PBEsol gives the Al_Si defect in vanadium silicide VSi2 in P6222 (remark: not checked against measurements) a defect formation energy relative to the lowest-energy Al site at the V-rich limit where a native defect becomes spontaneous of 0.00 eV, a defect formation energy relative to the lowest-energy Al site at the Si-rich limit where a native defect becomes spontaneous of 1.63 eV and a formation energy above that of the most favorable Al site, for chemical potentials at the middle of their allowed range of 0.00 eV. RPBE predicts that the Al_Si defect in molybdenum silicide MoSi2 in I4/mmm (remark: not checked against measurements) has a defect formation energy relative to the lowest-energy Al site at the Mo-rich limit where a native defect becomes spontaneous of 0.00 eV, a defect formation energy relative to the lowest-energy Al site at the Si-rich limit where a native defect becomes spontaneous of 1.22 eV and a formation energy above that of the most favorable Al site, for chemical potentials at the middle of their allowed range of 0.00 eV. RPBE predicts that Al on Ni's site in NiSi2 in Fm-3m (remark: not checked against measurements; the real crystal may never be dilute in its defects) has a defect formation energy relative to the lowest-energy Al site at the Ni-rich limit where a native defect becomes spontaneous of 2.59 eV, a defect formation energy relative to the lowest-energy Al site at the Si-rich limit where a native defect becomes spontaneous of 0.62 eV and a formation energy above that of the most favorable Al site, for chemical potentials at the middle of their allowed range of 1.61 eV. PBEsol predicts that the Al_W defect in tungsten silicide WSi2 in I4/mmm (remark: not checked against measurements) has a defect formation energy relative to the lowest-energy Al site at the W-rich limit where a native defect becomes spontaneous of 6.98 eV, a defect formation energy relative to the lowest-energy Al site at the Si-rich limit where a native defect becomes spontaneous of 0.00 eV and a formation energy above that of the most favorable Al site, for chemical potentials at the middle of their allowed range of 3.03 eV. PBEsol gives the Al_Ti defect in titanium silicide TiSi in Pnma (remark: not checked against measurements) a defect formation energy relative to the lowest-energy Al site at the Ti-rich limit where a native defect becomes spontaneous of 4.55 eV, a defect formation energy relative to the lowest-energy Al site at the Si-rich limit where a native defect becomes spontaneous of 0.00 eV and a formation energy above that of the most favorable Al site, for chemical potentials at the middle of their allowed range of 1.22 eV. PBEsol predicts that the Al_Mo defect in molybdenum silicide Mo3Si in Pm-3n (remark: not checked against measurements) has a defect formation energy relative to the lowest-energy Al site at the Mo-rich limit where a native defect becomes spontaneous of 3.08 eV, a defect formation energy relative to the lowest-energy Al site at the Si-rich limit where a native defect becomes spontaneous of 0.00 eV and a formation energy above that of the most favorable Al site, for chemical potentials at the middle of their allowed range of 1.22 eV. RPBE gives the Al_Si defect in platinum silicide PtSi in Pnma (remark: not checked against measurements; the crystal distorts easily, so it may depend on the cell) a defect formation energy relative to the lowest-energy Al site at the Pt-rich limit where a native defect becomes spontaneous of 0.00 eV, a defect formation energy relative to the lowest-energy Al site at the Si-rich limit where a native defect becomes spontaneous of 0.00 eV and a formation energy above that of the most favorable Al site, for chemical potentials at the middle of their allowed range of 0.00 eV. PBEsol gives Al on Nb's site in NbSi2 in P6222 (remark: not checked against measurements) a defect formation energy relative to the lowest-energy Al site at the Nb-rich limit where a native defect becomes spontaneous of 4.93 eV, a defect formation energy relative to the lowest-energy Al site at the Si-rich limit where a native defect becomes spontaneous of 0.00 eV and a formation energy above that of the most favorable Al site, for chemical potentials at the middle of their allowed range of 1.66 eV. r2SCAN predicts that Al on Si's site in TiSi2 in Fddd (with a the shortest axis and c the longest) (remark: not checked against measurements) has a defect formation energy relative to the lowest-energy Al site at the Ti-rich limit where a native defect becomes spontaneous of 0.00 eV, a defect formation energy relative to the lowest-energy Al site at the Si-rich limit where a native defect becomes spontaneous of 1.93 eV and a formation energy above that of the most favorable Al site, for chemical potentials at the middle of their allowed range of 0.00 eV. RPBE predicts that Al on Si's site in CoSi in P213 (remark: not checked against measurements) has a defect formation energy relative to the lowest-energy Al site at the Co-rich limit where a native defect becomes spontaneous of 0.00 eV, a defect formation energy relative to the lowest-energy Al site at the Si-rich limit where a native defect becomes spontaneous of 0.00 eV and a formation energy above that of the most favorable Al site, for chemical potentials at the middle of their allowed range of 0.00 eV. PBEsol gives the Al_Ni defect in nickel silicide Ni2Si in Pnma (the 4c Ni site whose nearest neighbor is Si at 2.32 Å) (remark: not checked against measurements) a defect formation energy relative to the lowest-energy Al site at the Ni-rich limit where a native defect becomes spontaneous of 2.45 eV, a defect formation energy relative to the lowest-energy Al site at the Si-rich limit where a native defect becomes spontaneous of 0.00 eV and a formation energy above that of the most favorable Al site, for chemical potentials at the middle of their allowed range of 0.82 eV.